First-principles data

a-SiO2 with an OH site density of 4.1 sites/nm², reaction O-H* + MoO2Cl2 → O-MoO2Cl* + HCl at a full inhibitor layer of phenylphosphonic acid (bound by PhPO3H2 + OH* → PC6H6O3* + H2O; 3.4 per nm²), less one molecule per cell,, surface cell area 1.45 nm², p = 10 Pa | transition-state theory on rev-vdW-DF2//r2SCAN+rVV10 (remark: not checked against measurements; one patch of a glass that a learned potential made; the slab has a lower form; with estimated vibrations) | log10[k(400 °C)/s⁻¹] for the adsorbed precursor state reacting: 2.3
bare W(110), reaction [C2H6N]* + WF6 → F* + [C2H6N]WF5 at a full inhibitor layer of bis(dimethylamino)dimethylsilane (bound by SiMe2(NMe2)2 → SiC4H12N* + C2H6N*; 1.3 per nm²), 1.48 nm² cell | r2SCAN+rVV10 (remark: an unconfirmed saddle; other bonds change too) | QTAIM charge of the reacting N atom at the transition state: -1.21 e | QTAIM charge of the reacting F atom at the transition state: -0.72 e
bare TaN(100), cubic phase, distorted, reaction Hf(NMe2)4 → Hf(NMe2)3* + NMe2* (Hf(NMe2)4 = tetrakis(dimethylamido)hafnium), 1.54 nm² surface unit cell | RPBE//r2SCAN+rVV10 (remark: r2SCAN+rVV10 missed its lab check on barriers; a structure isn't fully relaxed; includes a rearrangement of the surface; its electronic state is in doubt; the ideal slab's distortion is peculiar to this cell) | activation energy from the adsorbed state: 0.80 eV
amorphous Si3N4 with 4.3 NH2 and 4.3 NH per nm², reaction N-H* + HfCl4 → N-HfCl3* + HCl at a full inhibitor layer of phenol (bound by phenol → C6H5O* + H*; 1.7 per nm²), 1.16 nm² cell, gas at 10 Pa | transition-state theory on rev-vdW-DF2//r2SCAN+rVV10 (remark: not checked against measurements; its edge-sharing tetrahedra may be unusually reactive; one patch of a glass that a learned potential made; the slab has a lower form; with estimated vibrations) | log10(r_net / s⁻¹) per site at 150 °C, competing reactions neglected: 4.1 | log10(r_net / s⁻¹) per site at 250 °C, competing reactions neglected: 4.1 | log10(r_net / s⁻¹) per site at 350 °C, competing reactions neglected: 4.1
wurtzite CoO(0001) with 5.7 bridging OH per nm² (a model of cobalt's native oxide), reaction Ru(tmm)(CO)3 → C7H5O3Ru* + H* (by C-H scission; Ru(tmm)(CO)3 = tricarbonyl(trimethylenemethane)ruthenium) at a full inhibitor layer of butanethiol (bound by BuSH + OH* → C4H9S* + H2O; 5.7 per nm²), 1.40 nm² cell, gas at 10 Pa | transition-state theory on rev-vdW-DF2//r2SCAN+rVV10 (remark: not checked against measurements; a structure isn't fully relaxed; from a constrained structure, not a true saddle; this method nearly closes the oxide's gap; with estimated vibrations) | log10[k(250 °C)/s⁻¹] for the adsorbed precursor state reacting: -49.4
Cu2O(100) with 5.6 bridging OH per nm² (a model of copper's native oxide), carrying the product of Mo(cht)(CO)3 → Mo(cht)(CO)2* + CO, reaction Mo(cht)(CO)2* + H2 → Mo(cht)(CO)(H2)* + CO, 1.43 nm² cell | r2SCAN+rVV10 (remark: not checked against measurements; an unconfirmed saddle) | E_TS − E(separated reactants): 1.02 eV
bare (0001) face of ruthenium, reaction HfCp(NMe2)3 → Hf(C5H5)(NMe2)2* + NMe2* (HfCp(NMe2)3 = (cyclopentadienyl)tris(dimethylamido)hafnium) at a full inhibitor layer of (dimethylamino)trimethylsilane (bound by SiMe3(NMe2) → SiC5H14N* + ½ H2; 1.9 per nm²), surface cell area 1.57 nm², p = 10 Pa | transition-state theory on r2SCAN+rVV10 (remark: not checked against measurements; from a constrained structure, not a true saddle; the inhibitors move aside, over an unknown barrier; with estimated vibrations) | log10[k(250 °C)/s⁻¹] for the adsorbed precursor state reacting: -11.8
bare WC(0001), W-terminated, reaction Hf(NMe2)4 → C8H23HfN4* + H* (by C-H scission; Hf(NMe2)4 = tetrakis(dimethylamido)hafnium) at a full inhibitor layer of (dimethylamino)trimethylsilane (bound by SiMe3(NMe2) → SiC4H12N* + CH3*; 1.1 per nm²), 0.88 nm² surface unit cell | r2SCAN+rVV10 (remark: not checked against measurements; other bonds change too) | reaction energy with the products still adsorbed, referenced to the separated reactants: -1.24 eV
a-HfO2 with an OH site density of 6.7 sites/nm², tetrakis(dimethylamido)hafnium adsorbed on a full inhibitor layer of FC6H4NH2 (bound by FC6H4NH2 + OH* → C6H5NF* + H2O; 3.3 per nm²), less one molecule per cell,, surface cell area 1.19 nm², p = 10 Pa | transition-state theory on ωB97M-V//r2SCAN+rVV10 (remark: not checked against measurements; one patch of a glass that a learned potential made; with estimated vibrations) | log10 of the equilibrium fractional coverage of the molecular (non-dissociated) precursor state at 250 °C, ignoring its reactions: -3.5
hydroxylated hexagonal La2O3(0001) slab with a surface OH concentration of 10.0 nm⁻², reaction Ru(tmm)(CO)3 → RuC7H6O3* (in which the surface's O-H bond parts; Ru(tmm)(CO)3 = tricarbonyl(trimethylenemethane)ruthenium) at a full inhibitor layer of butanethiol (bound by BuSH + OH* → C4H9S* + H2O; 5.8 per nm²), less one molecule per cell,, surface cell area 1.20 nm², p = 10 Pa | transition-state theory on ωB97M-V//r2SCAN+rVV10 (remark: not checked against measurements; a higher saddle may lie on the way; an unconfirmed saddle; the slab has a lower form; the surface has many forms, and lower ones may exist; with estimated vibrations) | E_a(from adsorbed state, 250 °C) in the Arrhenius rate law: 2.36 eV | log10[k(250 °C)/s⁻¹] for the adsorbed precursor state reacting: -10.5 | log10 of the forward turnover frequency in s⁻¹ at 250 °C, neglecting the reverse reaction: -18.3
bare (111) face of copper, reaction Ru(EtCp)2 → Ru(EtCp)* + EtCp* (Ru(EtCp)2 = bis(ethylcyclopentadienyl)ruthenium) at a full inhibitor layer of imidazole (bound by imidazole → C3H3N2* + ½ H2; 6.1 per nm²), less one molecule per cell,, surface cell area 1.48 nm², p = 10 Pa | transition-state theory on r2SCAN+rVV10 (remark: not checked against measurements; a surface atom is drawn up, over an unknown barrier; from a constrained structure, not a true saddle; its electronic state is in doubt; with estimated vibrations) | log₁₀ of the Arrhenius prefactor for the surface reaction starting from the adsorbed state, in s⁻¹, at 250 °C: 13.9 | log10[k(250 °C)/s⁻¹] for the adsorbed precursor state reacting: -31.6
OH-functionalized 4H-SiC(0001) with one group on each top-layer Si atom, reaction Ru(dmbd)(CO)3 → Ru(dmbd)(CO)2* + CO (Ru(dmbd)(CO)3 = tricarbonyl(2,3-dimethylbutadiene)ruthenium), surface cell area 0.98 nm², p = 10 Pa | transition-state theory on ωB97M-V//r2SCAN+rVV10 (remark: r2SCAN+rVV10 missed its lab check on sticking probabilities; from a constrained structure, not a true saddle; on the hexagonally stacked one of this polytype's two terraces; with estimated vibrations) | log10(r_net / s⁻¹) per site at 150 °C, competing reactions neglected: -19.8 | log10(r_net / s⁻¹) per site at 250 °C, competing reactions neglected: -16.6 | log10(r_net / s⁻¹) per site at 350 °C, competing reactions neglected: -14.4 | log10(r_net / s⁻¹) per site at 450 °C, competing reactions neglected: -12.8
amorphous Al2O3 with a surface F density of 7.2 nm⁻², reaction F* + MoCl5 → Cl* + MoFCl4, 1.11 nm² surface unit cell | rev-vdW-DF2//r2SCAN+rVV10 (remark: r2SCAN+rVV10 missed its lab check on barriers; one patch of a glass that a learned potential made; other bonds change too; the slab has a lower form) | E_TS − E(separated reactants): -1.04 eV
H–Si(110) (every top-layer Si singly H-terminated), reaction Si-H* + MoOCl4 → Si-Cl* + MoHOCl3, surface cell area 1.25 nm², p = 10 Pa | transition-state theory on rev-vdW-DF2//r2SCAN+rVV10 (remark: this method missed its lab check on sticking probabilities; an electron probably moves on adsorption; the path was followed in a higher electronic state; with estimated vibrations) | log10[k(250 °C)/s⁻¹] for the adsorbed precursor state reacting: -0.3
bare Mo(110), reaction [C6H13S]* + MoO2Cl2 → Cl* + [C6H13S]MoO2Cl* at a full inhibitor layer of hexanethiol (bound by HexSH → C6H13S* + ½ H2; 5.9 per nm²), 1.54 nm² cell | r2SCAN+rVV10 (remark: not checked against measurements; other bonds change too) | reaction energy with the products still adsorbed, referenced to the separated reactants: -2.77 eV | overall reaction energy, separated reactants to separated products: 1.10 eV
hydroxylated rutile SnO2(110), with 4.7 terminal OH and 4.7 bridging OH per nm², reaction O-[C3H9Si]* + MoO2Cl2 → O-MoOCl2(O[C3H9Si])* at a full inhibitor layer of (dimethylamino)trimethylsilane (bound by SiMe3(NMe2) + H* → SiC3H9* + C2H7N; 2.3 per nm²), less one molecule per cell,, surface cell area 1.29 nm², p = 10 Pa | transition-state theory on optB88-vdW//r2SCAN+rVV10 (remark: not checked against measurements; a structure isn't fully relaxed; from a constrained structure, not a true saddle; sensitive to the slab's thickness; the product can fall back, so it assumes a further step that takes 1 s; with estimated vibrations) | log10(r_net / s⁻¹) per site at 250 °C, competing reactions neglected: -9.4 | log10(r_net / s⁻¹) per site at 400 °C, competing reactions neglected: -8.2 | log10(r_net / s⁻¹) per site at 550 °C, competing reactions neglected: -9.1
clean TiN(100), reaction RuCpEt(CO)2 → Ru(C5H5)(CO)2* + Et* (RuCpEt(CO)2 = dicarbonyl(cyclopentadienyl)(ethyl)ruthenium) at a full inhibitor layer of acetic acid (bound by AcOH → C2H3O2* + ½ H2; 5.6 per nm²), 1.78 nm² surface unit cell | optB88-vdW//r2SCAN+rVV10 (remark: not checked against measurements; an unconfirmed saddle) | E_TS − E(separated reactants): 1.85 eV | activation energy from the adsorbed state: 2.44 eV | shift of the transition-state energy by the inhibitor, inhibited less uninhibited surface, each at its best site: 2.14 eV
clean (010) surface of orthorhombic NiSi (Pnma, b < a and b < c), reaction MoO2Cl2 → MoOCl2* + O*, 1.13 nm² surface unit cell | optB88-vdW//r2SCAN+rVV10 (remark: r2SCAN+rVV10 missed its lab check on barriers; other bonds change too; the slab has a lower form) | E_TS − E(separated reactants): -1.53 eV
a-InGaZnO4 with an OH site density of 6.9 sites/nm², reaction [C6H5N]H* + Ru(EtCp)2 → [C6H5N]Ru(EtCp)* + EtCpH (Ru(EtCp)2 = bis(ethylcyclopentadienyl)ruthenium) at a full inhibitor layer of aniline (bound by aniline + OH* → C6H6N* + H2O; 4.3 per nm²), surface cell area 1.16 nm², p = 10 Pa | transition-state theory on r2SCAN+rVV10 (remark: not checked against measurements; from a constrained structure, not a true saddle; its electronic state is in doubt; one patch of a glass that a learned potential made; the slab has a lower form; with estimated vibrations) | log₁₀ of the Arrhenius prefactor for the surface reaction starting from the adsorbed state, in s⁻¹, at 250 °C: 13.0 | log10[k(250 °C)/s⁻¹] for the adsorbed precursor state reacting: -48.2
bare (0001) face of cobalt, reaction Hf(NMe2)4 → C8H23HfN4* + H* (by C-H scission; Hf(NMe2)4 = tetrakis(dimethylamido)hafnium) at a full inhibitor layer of butanal (bound by butanal → C4H7O* + ½ H2; 6.1 per nm²), less one molecule per cell,, surface cell area 1.47 nm², p = 10 Pa | transition-state theory on r2SCAN+rVV10 (remark: not checked against measurements; a product has no bond to the surface, and might desorb; an unconfirmed saddle; the inhibitors move aside, over an unknown barrier; the reference layer relaxed to a lower form; with estimated vibrations) | log k_b (base 10, backward reaction, s⁻¹) at 250 °C: 7.3
hydroxylated monoclinic ZrO2(-111), with 4.5 bridging OH per nm², carrying the product of O-H* + Mo(MeCp)(CO)2(NO) → O-Mo(CO)2(NO)* + MeCpH, reaction Mo(CO)2(NO)* + H2 → MoH(CO)2(NO)* + H* (with that H on an atom that held the fragment), surface cell area 1.33 nm², p = 10 Pa | transition-state theory on HSE06-D3(BJ)//r2SCAN+rVV10 (remark: not checked against measurements; the reference surface relaxed to a lower form) | E_a(from adsorbed state, 250 °C) in the Arrhenius rate law: 0.40 eV | log10[k(250 °C)/s⁻¹] for the adsorbed precursor state reacting: 5.6 | log k_b (base 10, backward reaction, s⁻¹) at 250 °C: -0.3 | log10 of the forward turnover frequency in s⁻¹ at 250 °C, neglecting the reverse reaction: -1.2
OH-terminated a-MoO3 (4.1 OH/nm²) as a model for molybdenum native oxide, reaction RuCp2 → Ru(C5H5)* + C5H5* (RuCp2 = bis(cyclopentadienyl)ruthenium), 1.46 nm² surface unit cell | r2SCAN+rVV10 (remark: one patch of a glass that a learned potential made; the saddle covers only part of the step) | d_TS(Ru–O) of the bond formed in the reaction: 2.11 Å | d_TS(C–Mo) of the bond formed in the reaction: 2.36 Å | smallest of the 5 scissile ruthenium–carbon bond distances at the transition state: 2.83 Å | longest ruthenium–carbon distance in the transition state among the 5 such bonds broken in the reaction: 3.97 Å | lower bound on the imaginary frequency of the transition state: 58 cm-1
bare C54-TiSi2(001), reaction C5H4N* + H2 → pyridine + H* at a full inhibitor layer of pyridine (bound by pyridine → C5H4N* + H*; 3.8 per nm²), 1.57 nm² cell | rev-vdW-DF2//r2SCAN+rVV10 (remark: r2SCAN+rVV10 missed its lab check on layers' densities and losses; other bonds change too; the slab has a lower form) | reaction energy with the products still adsorbed, referenced to the separated reactants: 0.49 eV | overall reaction energy, separated reactants to separated products: 1.77 eV | desorption energy E_des of the gas-phase product: 1.28 eV
amorphous TiO2 with 4.1 OH per nm², carrying the product of Mo(C6H6)2 → Mo(C6H6)* + C6H6, H2 adsorbed, 1.46 nm² cell | transition-state theory on r2SCAN+rVV10 (remark: not checked against measurements; one patch of a glass that a learned potential made; the precursor's own reaction is doubtful) | Arrhenius desorption activation energy of the intact molecule at 250 °C: 0.39 eV | log10 of the attempt frequency for molecular desorption in s⁻¹ at 250 °C: 15.5 | log10(k_des/s⁻¹) for molecular desorption at 150 °C: 10.8 | log10(k_des/s⁻¹) for molecular desorption at 250 °C: 11.7 | log10(k_des/s⁻¹) for molecular desorption at 350 °C: 12.3 | log10(k_des/s⁻¹) for molecular desorption at 450 °C: 12.8